Computed values

We ran TASK on orthorhombic ScNbF8 (space group Amm2) and found that its median of the optical transition energies is 10.89 eV.